At the LC-ωPBE-D3(BJ)/SMD//B3LYP-D4 with no outer waters level, [Ga(H₂O)₆]³⁺ + HS⁻ ⇌ [Ga(HS)(H₂O)₅]²⁺ + H₂O in water (ligand, in any protonation state: sulfide) (remark: the same calculation in ωB97M-V/SMD missed its lab check; the method's mean absolute error on like measurements is 8.8 log units) shows a log₁₀ K_bind (25 °C) of 19.1.
At the r2SCAN-D4/SMD//B3LYP-D4 with no outer waters level, the ligand exchange [V(H₂O)₆]³⁺ + F⁻ → [VF(H₂O)₅]²⁺ + H₂O in water (remark: the same calculation in ωB97M-V/SMD missed its lab check; the method's mean absolute error on like measurements is 8.8 log units) shows a log₁₀ K_bind (25 °C) of 28.1.
At the ωB97M-V/C-PCM//B3LYP-D4 with no outer waters level, [Ga(H₂O)₆]³⁺ + C₆H₅N₃ ⇌ [Ga(C₆H₅N₃)(H₂O)₅]³⁺ + H₂O in water (ligand, in any protonation state: benzotriazole) (remark: the same calculation in ωB97M-V/SMD missed its lab check) shows a log₁₀ K_bind (25 °C) of 2.6.
According to ωB97M-V/C-PCM//B3LYP-D4 with no outer waters, the ligand exchange [Rh(H₂O)₆]³⁺ + Cl⁻ → [RhCl(H₂O)₅]²⁺ + H₂O in water (remark: the same calculation in ωB97M-V/SMD missed its lab check) has a log₁₀ K_bind (25 °C) of 19.9.
According to ωB97M-V/SMD//B3LYP-D4 with 12 explicit outer waters, the aqueous equilibrium [Ni(HO2)2(H2O)4] + HO2⁻ ⇌ [Ni(HO2)3(H2O)3]⁻ + H2O (ligand, in any protonation state: peroxide) (remark: this method missed its lab check; the method's mean absolute error on like measurements is 1.8 log units) has a log₁₀ K_bind (25 °C) of 2.9 and a standard Gibbs energy of reaction (ΔrG°) at 25 °C of -16.5 kJ/mol.
According to ωB97M-V/C-PCM//B3LYP-D4 with no outer waters, complex formation in water (C₆H₈N₃O₂⁻ + [In(H₂O)₆]³⁺ ⇌ [In(C₆H₈N₃O₂)(H₂O)₃]²⁺ + 3 H₂O) (ligand, in any protonation state: L-histidinate) (remark: the same calculation in ωB97M-V/SMD missed its lab check) has a log₁₀ K_bind (25 °C) of 37.1.
At the ωB97M-V/C-PCM//B3LYP-D4 with no outer waters level, [Cr(NH₃)₂(H₂O)₄]³⁺ + NH₃ ⇌ [Cr(NH₃)₃(H₂O)₃]³⁺ + H₂O in water (remark: the same calculation in ωB97M-V/SMD missed its lab check) shows a log₁₀ K_bind (25 °C) of 7.5.
At the r2SCAN-D4/SMD//B3LYP-D4 with 12 explicit outer waters level, the aqueous equilibrium [Co(H2O)6]²⁺ + C3H4N2 ⇌ [Co(C3H4N2)(H2O)5]²⁺ + H2O (ligand, in any protonation state: pyrazole) (remark: the same calculation in ωB97M-V/SMD missed its lab check; the method's mean absolute error on like measurements is 1.9 log units) shows a log₁₀ K_bind (25 °C) of 3.2.
According to ωB97M-V/SMD//B3LYP-D4 with no outer waters, the aqueous complexation of the [Cu(H₂O)₄]⁺ cation by the C₂H₂N₃⁻ anion to produce [Cu(C₂H₂N₃)(H₂O)] + 3 H₂O (ligand, in any protonation state: 1,2,3-triazole) (remark: this method missed its lab check; the method's mean absolute error on like measurements is 8.1 log units) has a log₁₀ K_bind (25 °C) of 12.4 and a standard Gibbs energy of reaction (ΔrG°) at 25 °C of -70.9 kJ/mol.
At the r2SCAN-D4/SMD//B3LYP-D4 with 12 explicit outer waters level, the formation of [Fe(C₂H₈N₂)(H₂O)₄]²⁺ from [Fe(H₂O)₆]²⁺ and C₂H₈N₂ with release of 2 H₂O in aqueous solution (ligand, in any protonation state: ethylenediamine) (remark: the same calculation in ωB97M-V/SMD missed its lab check; the method's mean absolute error on like measurements is 1.9 log units; a structure keeps a stray imaginary mode) shows a log₁₀ K_bind (25 °C) of 8.2.
According to PBE0-D3(BJ)/SMD//B3LYP-D4 with 12 explicit outer waters, the reaction [NbF₆(H₂O)]⁻ + F⁻ ⇌ [NbF₇]²⁻ + H₂O in aqueous solution (remark: the same calculation in ωB97M-V/SMD missed its lab check; the method's mean absolute error on like measurements is 2.2 log units) has a log₁₀ K_bind (25 °C) of 2.3.
According to r2SCAN-D4/SMD//B3LYP-D4 with 12 explicit outer waters, the conversion of aqueous [Ni(H₂O)₆]²⁺ to [Ni(C₃H₅O₃)(H₂O)₄]⁺ with uptake of one C₃H₅O₃⁻ and loss of 2 H₂O (ligand, in any protonation state: L-lactate) (remark: the same calculation in ωB97M-V/SMD missed its lab check; the method's mean absolute error on like measurements is 1.9 log units) has a log₁₀ K_bind (25 °C) of 6.8.
According to r2SCAN-D4/SMD//B3LYP-D4 with 12 explicit outer waters, the conversion of aqueous [Pb(H₂O)₆]²⁺ to [Pb(C₂H₄NO₂)(H₂O)₃]⁺ with uptake of one C₂H₄NO₂⁻ and loss of 3 H₂O (ligand, in any protonation state: glycinate) (remark: the same calculation in ωB97M-V/SMD missed its lab check; the method's mean absolute error on like measurements is 1.9 log units) has a log₁₀ K_bind (25 °C) of 4.9.
At the r2SCAN-D4/SMD//B3LYP-D4 with 12 explicit outer waters level, the aqueous equilibrium [Cu(H2O)6]²⁺ + C3H3N2⁻ ⇌ [Cu(C3H4N2)(OH)(H2O)3]⁺ + 2 H2O (ligand, in any protonation state: pyrazole) (remark: the same calculation in ωB97M-V/SMD missed its lab check; the method's mean absolute error on like measurements is 1.9 log units) shows a log₁₀ K_bind (25 °C) of 13.0.
According to ωB97M-V/SMD//B3LYP-D4 with 12 explicit outer waters, the aqueous-phase ligand exchange [Zn(H₂O)₆]²⁺ + CH₂N₅⁻ → [Zn(CH₂N₅)(H₂O)₅]⁺ + H₂O (ligand, in any protonation state: 5-aminotetrazolate) (remark: this method missed its lab check; the method's mean absolute error on like measurements is 1.8 log units) has a log₁₀ K_bind (25 °C) of 2.3 and a standard Gibbs energy of reaction (ΔrG°) at 25 °C of -12.9 kJ/mol.
At the PBE0-D3(BJ)/SMD//B3LYP-D4 with 12 explicit outer waters level, the reaction of [Ni(H₂O)₆]²⁺ with C₃H₄N₂ in water to give [Ni(C₃H₄N₂)(H₂O)₅]²⁺ and H₂O (ligand, in any protonation state: imidazole) (remark: the same calculation in ωB97M-V/SMD missed its lab check; the method's mean absolute error on like measurements is 2.2 log units) shows a log₁₀ K_bind (25 °C) of 4.7.